interface of InxAl1−xP (x = 0.875) with AlxGa1−xAs (x = 0.875) (substrate: GaP0.6875Sb0.3125(001)); HSE06 + spin-orbit coupling; conduction band offset (Al0.875Ga0.125As relative to In0.875Al0.125P) 0.175 eV; valence band offset (In0.875Al0.125P relative to Al0.875Ga0.125As) 0.065 eV; computed bandgap of In0.875Al0.125P 1.717 eV; computed bandgap of Al0.875Ga0.125As 1.957 eV
interface of KTaO3 with LaAlxY1−xO3 (x = 0.5) (substrate: SrSnO3(001)); a dielectric-dependent hybrid + spin-orbit coupling (remark: this method failed a lab check: barrier for electrons); conduction band offset (LaAl0.5Y0.5O3 relative to KTaO3) 2.964 eV
CaSnO3/Ba0.5Sr0.5TiO3 on CaSnO3(001); a dielectric-dependent hybrid + spin-orbit coupling (remark: this method failed a lab check: barrier for electrons); conduction band offset (Ba0.5Sr0.5TiO3 relative to CaSnO3) -0.575 eV
β-Ga2O3/β-AlGaO3 on β-Al0.5Ga1.5O3(010); a dielectric-dependent hybrid + spin-orbit coupling; conduction band offset (β-AlGaO3 relative to β-Ga2O3) 1.102 eV; computed bandgap of β-Ga2O3 5.159 eV; computed bandgap of β-AlGaO3 6.261 eV
Si0.75Ge0.25/Si0.59375Ge0.40625 on Si(001); HSE06 + spin-orbit coupling; conduction band offset (Si0.59375Ge0.40625 relative to Si0.75Ge0.25) 0.060 eV; valence band offset (Si0.75Ge0.25 relative to Si0.59375Ge0.40625) -0.164 eV; computed bandgap of Si0.75Ge0.25 0.935 eV; computed bandgap of Si0.59375Ge0.40625 0.831 eV
ZnSe0.875Te0.125/ZnS0.75Te0.25 on GaAs(001); HSE06 + spin-orbit coupling; conduction band offset (ZnS0.75Te0.25 relative to ZnSe0.875Te0.125) 0.099 eV; valence band offset (ZnSe0.875Te0.125 relative to ZnS0.75Te0.25) 0.042 eV; computed bandgap of ZnSe0.875Te0.125 2.072 eV; computed bandgap of ZnS0.75Te0.25 2.212 eV
interface of In0.625Ga0.375As0.9375P0.0625 with In0.875Al0.125As0.375P0.625 (substrate: InP(001)); HSE06 + spin-orbit coupling; conduction band offset (In0.875Al0.125As0.375P0.625 relative to In0.625Ga0.375As0.9375P0.0625) 0.335 eV; valence band offset (In0.625Ga0.375As0.9375P0.0625 relative to In0.875Al0.125As0.375P0.625) 0.291 eV; computed bandgap of In0.625Ga0.375As0.9375P0.0625 0.595 eV; computed bandgap of In0.875Al0.125As0.375P0.625 1.221 eV
Hg0.25Mg0.75Se0.8125Te0.1875/Hg0.125Zn0.875Se0.1875Te0.8125 on GaSb(001); HSE06 + spin-orbit coupling; conduction band offset (Hg0.125Zn0.875Se0.1875Te0.8125 relative to Hg0.25Mg0.75Se0.8125Te0.1875) 0.338 eV; valence band offset (Hg0.25Mg0.75Se0.8125Te0.1875 relative to Hg0.125Zn0.875Se0.1875Te0.8125) -0.839 eV; computed bandgap of Hg0.25Mg0.75Se0.8125Te0.1875 1.966 eV; computed bandgap of Hg0.125Zn0.875Se0.1875Te0.8125 1.465 eV
interface of GaAs1−xSbx (x = 0.6875) with InxAl1−xSb (x = 0.25) (substrate: GaSb(001)); HSE06 + spin-orbit coupling; conduction band offset (In0.25Al0.75Sb relative to GaAs0.3125Sb0.6875) 0.780 eV; valence band offset (GaAs0.3125Sb0.6875 relative to In0.25Al0.75Sb) 0.182 eV; computed bandgap of GaAs0.3125Sb0.6875 0.300 eV; computed bandgap of In0.25Al0.75Sb 1.262 eV
interface of BaSnO3 with SrZrxTi1−xO3 (x = 0.75) (substrate: SrZr0.75Ti0.25O3(001)); a dielectric-dependent hybrid + spin-orbit coupling (remark: this method failed a lab check: barrier for electrons); conduction band offset (SrZr0.75Ti0.25O3 relative to BaSnO3) 1.599 eV
interface of AlN with GaN (substrate: Al0.625Ga0.375N(0001)); HSE06 + spin-orbit coupling; conduction band offset (GaN relative to AlN) -1.393 eV; computed bandgap of AlN 5.426 eV; computed bandgap of GaN 3.293 eV [experimental value: the interface of AlN with GaN: conduction band offset 1.75 eV (in size, approximate value)]
interface of KTaO3 with CaSnO3 (substrate: SrTiO3(001)); a dielectric-dependent hybrid + spin-orbit coupling (remark: this method failed a lab check: barrier for electrons); conduction band offset (CaSnO3 relative to KTaO3) 0.809 eV
interface of Al0.5625Ga0.4375As0.8125P0.1875 with GaAs (substrate: GaAs(001)); HSE06 + spin-orbit coupling; conduction band offset (GaAs relative to Al0.5625Ga0.4375As0.8125P0.1875) -0.225 eV; valence band offset (Al0.5625Ga0.4375As0.8125P0.1875 relative to GaAs) -0.390 eV; computed bandgap of Al0.5625Ga0.4375As0.8125P0.1875 1.920 eV; computed bandgap of GaAs 1.304 eV
interface of InP with InxAl1−xP (x = 0.625) (substrate: InP(001)); HSE06 + spin-orbit coupling; conduction band offset (In0.625Al0.375P relative to InP) 0.501 eV; valence band offset (InP relative to In0.625Al0.375P) 0.051 eV; computed bandgap of InP 1.384 eV; computed bandgap of In0.625Al0.375P 1.937 eV
In0.3125Al0.6875As0.8125Sb0.1875/GaAs0.5Sb0.5 on InP(001); HSE06 + spin-orbit coupling; conduction band offset (GaAs0.5Sb0.5 relative to In0.3125Al0.6875As0.8125Sb0.1875) -0.271 eV; valence band offset (In0.3125Al0.6875As0.8125Sb0.1875 relative to GaAs0.5Sb0.5) -0.489 eV; computed bandgap of In0.3125Al0.6875As0.8125Sb0.1875 1.501 eV; computed bandgap of GaAs0.5Sb0.5 0.741 eV
interface of GaSb with In0.1875Al0.8125As0.125Sb0.875 (substrate: AlAs0.1875Sb0.8125(110)); HSE06 + spin-orbit coupling; conduction band offset (In0.1875Al0.8125As0.125Sb0.875 relative to GaSb) 0.276 eV; valence band offset (GaSb relative to In0.1875Al0.8125As0.125Sb0.875) 0.361 eV; computed bandgap of GaSb 0.638 eV; computed bandgap of In0.1875Al0.8125As0.125Sb0.875 1.275 eV